DFT results

crystal; system; theory; remark; result
gaseous SiEt(OMe); name: ethyl(methoxo)silicon; ωB97M-V without VV10//ωB97X-D3(BJ); not checked against measurements; α_iso (static, electronic) 11.4 Å^3
gas-phase dissociative electron attachment e⁻ + FeCpMe(CO) → FeMe(CO)⁻ + Cp; -; ωB97M-V//ωB97X-D3(BJ); "not checked against measurements; spin-contaminated"; thermochemical reaction threshold ΔE(0 K) 2.11 eV